dissociative attachment process e + WOS2 → S⁻ + WOS in the gas phase; r2SCAN-D4//ωB97X-D3(BJ) (remark: not checked against measurements; a ground state's spin is unsure); 0 K thermochemical threshold energy 2.67 eV
amorphous SiO2 surface bearing 4.1 OH groups per nm², reaction O-H* + Ru(acac)2(CO)2 → O-Ru(acac)(CO)2* + Hacac (Ru(acac)2(CO)2 = bis(acetylacetonato)dicarbonylruthenium) at a full inhibitor layer of acetic acid (bound by AcOH + OH* → C2H3O2* + H2O; 3.4 per nm²), 1.45 nm² cell; optB88-vdW//r2SCAN+rVV10 (remark: not checked against measurements; crowded by its periodic images; from a constrained structure, not a true saddle; one patch of a glass that a learned potential made; other bonds change too; the slab has a lower form); activation barrier relative to the adsorbed state 2.28 eV
aqueous Ge(OGeH3)(OH)2-OGeH3 + H2O2 reaction (Ge–O cleaved, etchant O–O bond preserved, GeO2 cluster model), 3 further explicit waters, etchant at 1 mol/L, associative path; LC-ωPBE-D3(BJ)/SMD//B3LYP-D4 (remark: this method missed its lab check; the change with temperature is unreliable; a lower path may exist); log10 of the per-bond transition state theory rate in s⁻¹ at 80 °C in 1 M etchant -0.7
reaction AlHI2(g) + e⁻ → AlHI⁺(g) + I⁻(g) + e⁻; B2GP-PLYP-D3(BJ)//ωB97X-D3(BJ) (remark: not checked against measurements); 0 K thermochemical threshold energy 7.62 eV
Ru, diffusion of the Zn(Ru)-V(Ru) complex, path: the lowest for long-range travel; DFT (PBEsol); migration barrier Em 2.21 eV
non-crystalline In–Ga–Zn oxide with [In]:[Ga]:[Zn] = 5:1:3, O atom (bonded to 3 In and 1 Zn at 1.97 to 2.31 Å), defect-free, quenched sample 3; LAK on r2SCAN geometries (remark: such values missed their lab check; a learned potential made the glass); nuclear quadrupole coupling constant C_Q of ¹⁷O -1.58 MHz
HfO2 (polar orthorhombic Pca2₁) doped with Al on 6.25% of the cation sublattice and charge-balanced by vacancies on 1.56% of O sites, (001) film at +1% biaxial strain, one quasi-random Hf30Al2O63 cell, uniform polarization reversal with oxygen crossing the cation planes, through Pbcm; DFT (r2SCAN) (remark: not checked against measurements); polarization switching barrier 187.2 meV per formula unit; energy of the switched state relative to the initial state, with the dopant sites unchanged 13.0 meV per formula unit; spontaneous polarization Ps (half the switched charge along c) 75.7 μC cm⁻²
C in #227, Ti substituting for C at an intrinsic stacking fault (ISF) on (111), charge 0, relative to its site in the bulk; PBEsol on rescaled r2SCAN geometries (VASP) (remark: not checked against measurements); E_site at d = 0.3 Å from the fault center (hexagonal layer) -0.635 eV; E_site at d = 1.8 Å from the fault center (hexagonal layer) -0.071 eV